rev-vdW-DF2 gives AlClI2 on Al-terminated θ-CuAl2(001) a shortest bond from adsorbate Al to surface Al of 2.55 Å, a shortest bond from adsorbate I to surface Al of 2.79 Å, a Al-Cl bond length within the adsorbate of 2.13 Å and a longest Al-I bond length within the adsorbate of 2.74 Å.
rev-vdW-DF2 gives Al(N(CH3)2)2Br adsorbed on the Al/Sc-terminated Al3Sc(111) surface a shortest bond from adsorbate Al to surface Al of 2.71 Å, a shortest bond from adsorbate Al to surface Sc of 2.95 Å, a shortest bond from adsorbate N to surface Sc of 2.38 Å, a shortest bond from adsorbate N to surface Al of 2.10 Å, a Al-Br bond length within the adsorbate of 2.33 Å and a longest Al-N bond length within the adsorbate of 1.94 Å.
rev-vdW-DF2 predicts that AlH2(CH3O) adspecies on the Al termination of Al3Ta(110) has a shortest bond from adsorbate Al to surface Al of 2.70 Å, a shortest bond from adsorbate Al to surface Ta of 2.78 Å, a shortest bond from adsorbate O to surface Al of 1.89 Å, a shortest bond from adsorbate H to surface Al of 1.76 Å, a C-H bond length within the adsorbate of 1.10 Å and a Al-O bond length within the adsorbate of 1.87 Å.
rev-vdW-DF2 predicts that atomic Al adsorbed on Al-terminated RuAl(100) precovered with 20.5 O per nm² (supercell area of 1.07 nm²) (remark: the surface itself rearranges; an adsorbed state may be short-lived; the layer has a lower arrangement that the search missed; may include a further rebuilding of the surface) has a shortest bond from adsorbate Al to surface Al of 2.48 Å.
rev-vdW-DF2 gives Al(N(CH3)2)3 adsorbed on Al-terminated γ-TiAl(110) a shortest bond from adsorbate Al to surface Al of 2.83 Å, a shortest bond from adsorbate Al to surface Ti of 2.94 Å, a shortest bond from adsorbate N to surface Al of 2.01 Å, a longest Al-N bond length within the adsorbate of 2.04 Å and a longest C-N bond length within the adsorbate of 1.48 Å.